Calculated properties

formula & space group & functional & net moment [μB/atom] \\
\hline
AuC4Li3 & R32, No. 155 & DFT (r2SCAN) & 0.00 \\